Q: What does ωB97M-V without VV10//ωB97X-D3(BJ) give for gaseous Mg(iPr-amd) (name: (N,N'-diisopropylacetamidinato)magnesium)?
A: The μ_tot is 2.47 D.

Task: estimate the r2SCAN+rVV10 result for Sc-doped wurtzite GaN with Sc on 25% of cation sites (zero external stress, random alloy modelled by one Ga₃₆Sc₁₂N₄₈ SQS).
Answer: density 5.366 g cm⁻³, effective polar phonon frequency for E ⊥ c 544 cm^-1 and effective polar-mode frequency along the c-axis 481 cm^-1

Task: estimate the RPBE + Boltzmann transport result for Ta₂N (ditantalum nitride) (#164) (remark: the same calculation in r2SCAN missed its lab check).
Answer: ρa(295 K), phonon-limited 21.0 μΩ cm, electrical resistivity due to phonon scattering at 295 K, current along c 12.6 μΩ cm and direction-averaged phonon-limited resistivity at 295 K 17.1 μΩ cm

Q: What does HSE06 on r2SCAN geometries give for the F-43m InP host with selenium incorporated at 3.12% of the phosphorus lattice positions (6.1×10²⁰ cm⁻³) (periodically arranged neutral impurities, cell dimensions from r2SCAN+rVV10 for the undoped crystal, no spin-orbit interaction) (remark: not checked against measurements; the sampled k-points may miss some valleys)?
A: The EF relative to the CB edge (undoped host, equal number of excess electrons, jellium countercharge) is 0.990 eV.

Q: What does HSE06 on r2SCAN geometries give for an O atom (of a hydroxyl; neighbours Zn at 1.91 Å (which has 5 O), In at 2.10 Å (5 O); H at 0.981 Å; 0.98 Å from the defect) at interstitial H (charge -1; as a hydroxyl; nearest metals Zn at 2.4 Å, In at 2.7 Å, Ga at 2.7 Å, Zn at 2.7 Å and In at 2.8 Å) in amorphous In-Ga-Zn-O (In:Ga:Zn = 1:3:2) (remark: such values missed their lab check; a learned potential made the glass; metals trap two of the electrons, and in HSE06 such forms are almost never as stable as charge +1; includes a lasting rearrangement of the glass; the sign means little, as η is near 1)?
A: The ¹⁷O quadrupole coupling C_Q (eQV_zz/h) is 5.89 MHz and the quadrupolar asymmetry parameter ηQ is 0.87.

Q: What does HSE06 hybrid DFT give for substitutional N at the O site in a-InGaZnO with In:Ga:Zn = 4:1:1 (at an O site with original In–O bond lengths of 2.07, 2.10 and 2.23 Å) (remark: a learned potential made the glass; not checked against measurements, and a related check on crystals missed; a single hole may be bound too weakly; one site in one model)?
A: The E_CBM - E(+1/0) is -0.21 eV, the E_CBM - E(0/-1) is 0.32 eV, the E(+1/0) - E_VBM is 2.36 eV and the E(0/-1) - E_VBM is 1.83 eV.

Q: What does r2SCAN ΔSCF on r2SCAN+rVV10 geometries give for a Cl atom (in Cl3Zr; bonded to Zr; one of 3 alike) of the adsorbed product of the step Si-H* + ZrCl4 → Si-ZrCl3* + HCl on Si(100)-(2×1), with one H on each dimer atom (coverage 0.85 per nm²) (remark: not checked against measurements; the product may have lower forms)?
A: The Cl 2p3/2 core-level shift with respect to Zr-bound Cl in gaseous ZrCl₄ is -1.82 eV, the Cl 2p3/2 XPS shift due to initial-state effects, relative to Zr-bound Cl in ZrCl₄ vapor is -0.24 eV and the screening contribution to the Cl 2p3/2 binding energy shift with respect to Cl bound to Zr in gaseous ZrCl₄ is -1.58 eV.

Task: estimate the LAK on r2SCAN geometries result for heavily Sb-doped 4H-SiC (P6_3mc) with 2.08% substitution on the Si sublattice (1.0×10²¹ cm⁻³) (ordered neutral h-site dopants, 4 C neighbors, undoped-host lattice (r2SCAN), site sym. 3m, w/o SOC) (remark: not checked against measurements; another form is close in energy, and other methods may prefer it).
Answer: rms electron–impurity matrix element times supercell volume at momentum transfer 1.18 Å⁻¹, 0.00 eV from the band edge 18 eV Å³

Task: estimate the transition-state theory on r2SCAN+rVV10 result for bis(ethylcyclopentadienyl)ruthenium adsorbed on a full inhibitor layer of bis(dimethylamino)dimethylsilane (bound by SiMe2(NMe2)2 → SiC4H12N* + C2H6N*; 1.1 per nm²), less one molecule per cell, on bare TiN(100) slab (supercell area of 1.78 nm²) (remark: not checked against measurements; with estimated vibrations).
Answer: molecular desorption activation energy from the local Arrhenius slope at 250 °C 1.02 eV, log10 of the pre-exponential factor for molecular desorption in s⁻¹ at 250 °C 18.2, lg(k_des/s⁻¹), molecular desorption, T = 150 °C 6.1, lg(k_des/s⁻¹), molecular desorption, T = 250 °C 8.4 and lg(k_des/s⁻¹), molecular desorption, T = 350 °C 10.0

Task: estimate the RPBE//rev-vdW-DF2 result for the reaction SiHCl3* → SiHCl2* + Cl* on Ir(111) (remark: it probably has a faster way to split; the saddle is mainly another motion than the bond's breaking).
Answer: ETS − E(gas-phase reactant) 1.37 eV

Q: What does r2SCAN+rVV10 on r2SCAN geometries give for Al_i in Si-rich a-SiN:H with 13 at.% H (Fermi level in the centre of the gap) (remark: not checked against measurements; the glass is a bond-switching model)?
A: The thermodynamically stable charge state is 1 e.

Q: What does r2SCAN+rVV10 give for 1,2,4-triazole adsorbed on hydroxylated monoclinic ZrO2(-111), with 4.5 bridging OH per nm² (adsorbed without dissociation, 0.75/nm²)?
A: The adsorbate net charge from Bader analysis is 0.01 e and the vacuum-level change caused by the adsorbate is 0.00 eV.

Task: estimate the ωB97M-V/SMD//B3LYP-D4 result for aqueous Si-N bond rupture in the Si(OSiH₃)₂(NH₂)-NHSiH₃ cluster model of Si oxynitride with H₃PO₄ as the etching species (3 added explicit waters, c(etchant) = 1 mol/L, along the associative path) (remark: this method missed its lab check; probably overstates the barrier, as another protonated group would leave first; ωB97M-V's Si-N barriers are far below those from measured etch rates).
Answer: gas-phase electronic energy component of the Gibbs free energy of activation at 25 °C 73.6 kJ mol⁻¹, continuum solvation component of the Gibbs free energy barrier at 25 °C -44.1 kJ mol⁻¹, ΔZPVE term in ΔG‡ (25 °C) -7.4 kJ mol⁻¹, thermal enthalpy contribution to the Gibbs free energy of activation at 25 °C -2.3 kJ mol⁻¹ and −TΔ‡S (25 °C) 4.0 kJ mol⁻¹

Q: What does rev-vdW-DF2//r2SCAN+rVV10 give for trimethylaluminum (TMA) adsorbed on clean AlN(101̄0) (coverage 1.08 per nm², reacted: split into AlC2H6 (on Al and N) and CH3 (on Al), 1 Al-C bond opened) (remark: not checked against measurements; counts from the monomer, though the vapour can be largely dimers; other products may be lower)?
A: The reactive adsorption energy relative to the gas-phase molecule (negative = exothermic) is -3.17 eV.

Task: estimate the HSE06 (partly with r2SCAN force constants) + T-matrix and Boltzmann transport result for the O vacancy in monoclinic hafnia (threefold O site, neutral, 1e20 defects/cm³) (remark: the same calculation in r2SCAN missed its lab check; the host's anharmonic force constants fit less well than usual; a lower structure may have been missed; this charge state may not be the stable one).
Answer: average phonon-defect scattering rate at 1.5 THz 1.8 ns⁻¹, average phonon-defect scattering rate at 2 THz 8.2 ns⁻¹, average phonon-defect scattering rate at 3 THz 38 ns⁻¹, average phonon-defect scattering rate at 4 THz 31 ns⁻¹, average phonon-defect scattering rate at 6 THz 41 ns⁻¹ and average phonon-defect scattering rate at 8 THz 60 ns⁻¹

Q: What does PBE0-D3(BJ)//ωB97X-D3(BJ) give for the gas-phase dissociative electron attachment e⁻ + C3H6 → CH3CCH2 + H⁻ (parent molecule: propene) (remark: not checked against measurements)?
A: The 0 K thermochemical threshold energy is 3.80 eV.

Q: What does r2SCAN+rVV10 give for the reaction MoO2Cl2 → MoO2Cl* + Cl* on bare cubic TaN(100), distorted (supercell area of 1.54 nm²) (remark: a structure isn't fully relaxed; the ideal slab's distortion is peculiar to this cell; the saddle may be that of another motion)?
A: The dTS(Mo–Cl) of the bond cleaved in the reaction is 3.96 Å, the lower limit on the imaginary-mode wavenumber at the TS is 66 cm^-1 and the ΔZPE‡ relative to the separated reactants is 0.04 eV.

Task: estimate the PBE0-D3(BJ) result for gaseous In(tBu)Cl2.
Answer: molecular dipole 4.48 D, E_HOMO -7.62 eV, theoretical H-L gap 5.89 eV, ZPVE 322.2 kJ mol⁻¹, S°(298 K) 443 J/(mol K) and harmonic frequency of the mode with the highest IR intensity 3010 cm^-1

Q: What does optB88-vdW on rev-vdW-DF2 geometries give for an ordered monolayer of the alkyne C10H18 (R-C≡CH → RCC* + ½ H2, R = octyl) on bare Au(111) substrate (2-molecule cell, 5.49 molecules/nm²) (remark: not checked against measurements; noisy by about 0.05 eV; without the herringbone reconstruction)?
A: The bare-surface work function Φ0 is 5.49 eV.

Q: What does binary-encounter-Bethe (BEB) theory on Hartree-Fock orbitals with an ωB97M-V threshold give for gaseous AlMe2(tBu) (name: (tert-butyl)dimethylaluminium) (remark: not checked against measurements)?
A: The total electron impact ionisation cross-section at 10 eV is 0.297 Å², the total electron impact ionisation cross-section at 12 eV is 0.856 Å², the total electron impact ionisation cross-section at 15 eV is 2.54 Å², the total electron impact ionisation cross-section at 20 eV is 7.24 Å², the total electron impact ionisation cross-section at 30 eV is 13.8 Å² and the total electron impact ionisation cross-section at 50 eV is 19.1 Å².

Task: estimate the transition-state theory on rev-vdW-DF2//r2SCAN+rVV10 result for tricarbonyl(trimethylenemethane)ruthenium adsorbed on a full inhibitor layer of bis(dimethylamino)dimethylsilane (bound by SiMe2(NMe2)2 → SiC6H17N2* + ½ H2; 2.0 per nm²), less one molecule per cell, on clean molybdenum (110) surface (supercell area of 1.54 nm²) (remark: not checked against measurements; the adsorbed molecule has taken so much charge that it has all but reacted; the inhibitors move aside, over an unknown barrier; with estimated vibrations).
Answer: molecular desorption activation energy from the local Arrhenius slope at 250 °C 5.01 eV, lg(k_des/s⁻¹), molecular desorption, T = 150 °C -39.8, lg(k_des/s⁻¹), molecular desorption, T = 250 °C -28.4 and lg(k_des/s⁻¹), molecular desorption, T = 350 °C -20.7

Q: What does TASK give for missing O atom near the interface of a SiO₂ film on Si(111) (2-coordinated site (all Si) in amorphous SiO₂, 5.6 Å away from interface 2) (remark: one site in one model; shallow levels aren't counted)?
A: The Fermi-level-independent charge state within the band gap of Si is 0.00 e.

Task: estimate the r2SCAN on HSE06 geometries result for Ga replacing Sn in rutile stannic oxide (#136) (charge 0, spin 1/2, about C2v symmetry, nucleus: Sn with 6 O at 2.05 to 2.09 Å, 3.72 Å from the atom with the most spin, mean of 2 alike).
Answer: Voronoi atomic spin population ρ -0.001 electrons

Task: estimate the scalar-relativistic ωB97M-V result for a single gas-phase pair of neutral B and Os atoms (lowest electronic state found, head-on collision, vs. center-of-mass energy) (remark: not checked against measurements).
Answer: minimum internuclear distance at a collision energy of 1000 eV 0.4186 Å and minimum internuclear distance at a collision energy of 3000 eV 0.2738 Å

Q: What does r2SCAN meta-GGA give for an O atom (bonded to 1 In, 1 Ga and 1 Zn; 4.00 Å from the defect) at interstitial H (charge -1; as a hydroxyl; nearest metals Ga at 2.4 Å, Zn at 2.6 Å, In at 2.8 Å, Ga at 3.1 Å and Zn at 3.3 Å) in InGaZnO₄ in the amorphous phase (remark: such values missed their lab check; a learned potential made the glass; metals trap two of the electrons, and in HSE06 such forms are almost never as stable as charge +1; includes a lasting rearrangement of the glass)?
A: The ¹⁷O quadrupole coupling C_Q (eQV_zz/h) is 4.57 MHz and the quadrupolar asymmetry parameter ηQ is 0.57.

Task: estimate the r2SCAN ΔSCF on r2SCAN+rVV10 geometries result for a Cl atom (bonded to 2 Al and 2 Ru of the surface) of reacted PCl3 (split into P (on Al and Ru) and 3 × Cl (on Al and Ru)) on clean (110) surface of RuAl (surface concentration Γ = 1.00 nm⁻²) (remark: not checked against measurements; other products may be lower).
Answer: Cl 2p3/2 XPS chemical shift referenced to Cl bonded to P in the free PCl₃ molecule after addition of the adsorbate-free surface's work function -2.70 eV, initial-state Cl 2p3/2 chemical shift referenced to P-bonded Cl in the free PCl₃ molecule, after adding the surface's pre-adsorption work function 0.30 eV and Cl 2p3/2 final-state shift (screening part only) vs. P-bonded Cl in PCl₃(g), after adding the adsorbate-free surface work function -3.00 eV

Q: What does PBE0-D3(BJ)//ωB97X-D3(BJ) give for electron attachment to an isolated Ga(NH₂)₃ molecule with dissociation into neutral Ga(NH₂)₂ and the NH₂⁻ anion (remark: not checked against measurements)?
A: The 0 K thermochemical threshold energy is 3.14 eV.

Task: estimate the HSE06 hybrid DFT result for a-In-Zn-O (In:Zn = 1:5) containing an H_i defect (model 3 (150 atoms/cell)) (remark: a learned potential made the glass; the activation energy is too high, to judge by measurements).
Answer: long-range diffusion barrier relative to the most stable site, q = +1 1.26 eV

Q: What does DD-PBE0 on HSE06 geometries give for a vacancy on the Mg sublattice in rock-salt magnesia (charge +1, spin 3/2, about C2v symmetry, nucleus: Mg with 6 O at 2.06 to 2.13 Å, 2.12 Å from the atom with the most spin, mean of 2 alike) (remark: HSE06, which gave the structure, may spread the hole too far; the isotropic part lacks core polarization)?
A: The isotropic part of the ²⁵Mg hyperfine tensor is 1.27 MHz and the magnesium-25 anisotropic HFCC b defined by A∥ = a_iso + 2b is 0.08 MHz.

Task: estimate the DFT (PBEsol) result for wurtzite AlN with Zn on 16.7% of the cation sites and Zr on 16.7% of the cation sites ((0001) film at +2% biaxial strain, one quasi-random Al32Zn8Zr8N48 cell) (remark: not checked against measurements).
Answer: cell length a 3.290 Å and lattice parameter c 4.948 Å

Task: estimate the HSE06 hybrid DFT result for a native B interstitial in BN (boron nitride) (#216) (charge 0, spin 1/2, about C2v symmetry, nucleus: B with 4 N at 1.43 to 1.60 Å, 1.43 Å from the atom with the most spin, mean of 2 alike).
Answer: nuclear quadrupole coupling constant of ¹¹B 0.69 MHz, electric field gradient asymmetry parameter 0.49, Voronoi atomic spin population ρ -0.004 electrons, s contribution to the site's PAW-sphere spin magnetisation -0.003 electrons and atomic p spin population ρp (PAW sphere) -0.011 electrons

Task: estimate the ωB97M-V/SMD//B3LYP-D4 with no outer waters result for the aqueous equilibrium [WO4]²⁻ + HF ⇌ [WO3F(OH)]²⁻ (remark: not checked against measurements, and ωB97M-V/SMD's mean absolute error on binding constants is 8.1 log units).
Answer: decadic logarithm of Keq at 25 °C 4.7 and standard molar Gibbs energy of reaction at 25 °C -26.6 kJ mol⁻¹